{"compound": "Sc4NiIr3", "space_group": "I4/mmm", "method": "r2SCAN", "avg. Bader charge (Sc) [e]": 1.60, "avg. Bader charge (Ni) [e]": -0.91, "avg. Bader charge (Ir) [e]": -1.83}
{"compound": "FrPaTe3", "space_group": "No. 221", "method": "r2SCAN+rVV10", "avg. Bader charge (Fr) [e]": 0.80, "avg. Bader charge (Pa) [e]": 1.91, "avg. Bader charge (Te) [e]": -0.90}
{"compound": "Y6Te2Se", "space_group": "No. 12", "method": "r2SCAN+rVV10", "avg. Bader charge (Y) [e]": 0.89, "avg. Bader charge (Te) [e]": -1.78, "avg. Bader charge (Se) [e]": -1.77}
{"compound": "Zr2TiNi2Pd2As4", "space_group": "Pm", "method": "r2SCAN", "avg. Bader charge (Zr) [e]": 1.64, "avg. Bader charge (Ti) [e]": 1.47, "avg. Bader charge (Ni) [e]": -0.09, "avg. Bader charge (Pd) [e]": -0.60, "avg. Bader charge (As) [e]": -0.84}
{"compound": "ZrNiRuIn", "space_group": "No. 216", "method": "r2SCAN", "avg. Bader charge (Zr) [e]": 1.56, "avg. Bader charge (Ni) [e]": -0.56, "avg. Bader charge (Ru) [e]": -1.21, "avg. Bader charge (In) [e]": 0.21}
{"compound": "Ca3Ag3Sn", "space_group": "No. 12", "method": "r2SCAN", "avg. Bader charge (Ca) [e]": 1.38, "avg. Bader charge (Ag) [e]": -1.11, "avg. Bader charge (Sn) [e]": -0.79}
{"compound": "LaGdCu2O2S2", "space_group": "No. 99", "method": "r2SCAN", "avg. Bader charge (La) [e]": 2.04, "avg. Bader charge (Gd) [e]": 2.08, "avg. Bader charge (Cu) [e]": 0.43, "avg. Bader charge (O) [e]": -1.34, "avg. Bader charge (S) [e]": -1.15}
{"compound": "YbGa4Ge2", "space_group": "No. 108", "method": "r2SCAN", "avg. Bader charge (Yb) [e]": 1.36, "avg. Bader charge (Ga) [e]": -0.16, "avg. Bader charge (Ge) [e]": -0.36}
{"compound": "C12H9ClN4O3", "space_group": "No. 9", "method": "r2SCAN+rVV10", "avg. Bader charge (C) [e]": 0.30, "avg. Bader charge (H) [e]": 0.19, "avg. Bader charge (O) [e]": -0.77, "avg. Bader charge (N) [e]": -0.69, "avg. Bader charge (Cl) [e]": -0.22}
{"compound": "Y4Ni13C4", "space_group": "No. 65", "method": "r2SCAN", "avg. Bader charge (Y) [e]": 1.72, "avg. Bader charge (Ni) [e]": -0.22, "avg. Bader charge (C) [e]": -1.00}
{"compound": "Cs2LiScBi2", "space_group": "No. 72", "method": "r2SCAN+rVV10", "avg. Bader charge (Cs) [e]": 0.68, "avg. Bader charge (Li) [e]": 0.87, "avg. Bader charge (Sc) [e]": 1.51, "avg. Bader charge (Bi) [e]": -1.87}
{"compound": "C8H20ClLiO8", "space_group": "No. 15", "method": "r2SCAN+rVV10", "avg. Bader charge (Li) [e]": 0.91, "avg. Bader charge (H) [e]": 0.04, "avg. Bader charge (C) [e]": 0.48, "avg. Bader charge (O) [e]": -1.10, "avg. Bader charge (Cl) [e]": 3.27}
{"compound": "SrScAsH2", "space_group": "No. 63", "method": "r2SCAN", "avg. Bader charge (Sr) [e]": 1.48, "avg. Bader charge (Sc) [e]": 1.72, "avg. Bader charge (As) [e]": -1.73, "avg. Bader charge (H) [e]": -0.73}
{"compound": "Ti4ZnSnN2", "space_group": "No. 187", "method": "r2SCAN", "avg. Bader charge (Ti) [e]": 1.44, "avg. Bader charge (Zn) [e]": -0.96, "avg. Bader charge (Sn) [e]": -0.92, "avg. Bader charge (N) [e]": -1.93}
{"compound": "Ba3SrGa3", "space_group": "P63/mmc", "method": "r2SCAN", "avg. Bader charge (Ba) [e]": 0.97, "avg. Bader charge (Sr) [e]": 1.10, "avg. Bader charge (Ga) [e]": -1.34}
{"compound": "DyCuOSe", "space_group": "No. 129", "method": "r2SCAN", "avg. Bader charge (Dy) [e]": 2.10, "avg. Bader charge (Cu) [e]": 0.35, "avg. Bader charge (O) [e]": -1.39, "avg. Bader charge (Se) [e]": -1.07}
{"compound": "Mg6RhBi2", "space_group": "No. 71", "method": "r2SCAN+rVV10", "avg. Bader charge (Mg) [e]": 1.46, "avg. Bader charge (Rh) [e]": -4.21, "avg. Bader charge (Bi) [e]": -2.27}
{"compound": "Ca3Au8Ge3", "space_group": "C2/m", "method": "r2SCAN", "avg. Bader charge (Ca) [e]": 1.47, "avg. Bader charge (Au) [e]": -0.64, "avg. Bader charge (Ge) [e]": 0.24}
{"compound": "CoVSe4", "space_group": "Cm", "method": "r2SCAN+rVV10", "avg. Bader charge (Co) [e]": 0.49, "avg. Bader charge (V) [e]": 1.40, "avg. Bader charge (Se) [e]": -0.47}
{"compound": "KPt5Ge2", "space_group": "Immm", "method": "r2SCAN", "avg. Bader charge (K) [e]": 0.74, "avg. Bader charge (Pt) [e]": -0.43, "avg. Bader charge (Ge) [e]": 0.71}
{"compound": "ordered Mg0.75Cd0.25Po", "space_group": "No. 215", "method": "r2SCAN+rVV10", "avg. Bader charge (Mg) [e]": 1.56, "avg. Bader charge (Cd) [e]": 0.52, "avg. Bader charge (Po) [e]": -1.30}
{"compound": "Pd6SnSb", "space_group": "No. 123", "method": "r2SCAN", "avg. Bader charge (Pd) [e]": -0.25, "avg. Bader charge (Sn) [e]": 0.86, "avg. Bader charge (Sb) [e]": 0.63}
{"compound": "InVO2(SeO3)2", "space_group": "No. 6", "method": "r2SCAN", "avg. Bader charge (In) [e]": 2.07, "avg. Bader charge (V) [e]": 2.31, "avg. Bader charge (Se) [e]": 2.16, "avg. Bader charge (O) [e]": -1.09}
{"compound": "Fr2KLaF6", "space_group": "No. 225", "method": "r2SCAN", "avg. Bader charge (Fr) [e]": 0.93, "avg. Bader charge (K) [e]": 0.89, "avg. Bader charge (La) [e]": 2.29, "avg. Bader charge (F) [e]": -0.84}
{"compound": "Sc8CuC4", "space_group": "No. 87", "method": "r2SCAN", "avg. Bader charge (Sc) [e]": 1.46, "avg. Bader charge (Cu) [e]": -2.10, "avg. Bader charge (C) [e]": -2.39}
{"compound": "K2Hg3Ta2S8", "space_group": "No. 5", "method": "r2SCAN+rVV10", "avg. Bader charge (K) [e]": 0.85, "avg. Bader charge (Hg) [e]": 0.42, "avg. Bader charge (Ta) [e]": 2.07, "avg. Bader charge (S) [e]": -0.89}
{"compound": "LaCrRuO6", "space_group": "No. 2", "method": "r2SCAN+U", "avg. Bader charge (La) [e]": 2.30, "avg. Bader charge (Cr) [e]": 2.08, "avg. Bader charge (Ru) [e]": 2.13, "avg. Bader charge (O) [e]": -1.09}
{"compound": "CoIr", "space_group": "P2/m", "method": "r2SCAN", "avg. Bader charge (Co) [e]": 0.45, "avg. Bader charge (Ir) [e]": -0.45}
{"compound": "MgMnAs2O7", "space_group": "No. 14", "method": "r2SCAN+U", "avg. Bader charge (Mg) [e]": 1.78, "avg. Bader charge (Mn) [e]": 1.60, "avg. Bader charge (As) [e]": 2.88, "avg. Bader charge (O) [e]": -1.31}
{"compound": "CePtAl", "space_group": "No. 62", "method": "r2SCAN", "avg. Bader charge (Ce) [e]": 1.42, "avg. Bader charge (Pt) [e]": -2.77, "avg. Bader charge (Al) [e]": 1.35}
{"compound": "In15SnBi4", "space_group": "No. 123", "method": "r2SCAN+rVV10", "avg. Bader charge (In) [e]": 0.09, "avg. Bader charge (Sn) [e]": -0.17, "avg. Bader charge (Bi) [e]": -0.29}
{"compound": "SrZn2InGe", "space_group": "I4mm", "method": "r2SCAN", "avg. Bader charge (Sr) [e]": 1.38, "avg. Bader charge (Zn) [e]": -0.02, "avg. Bader charge (In) [e]": -0.41, "avg. Bader charge (Ge) [e]": -0.94}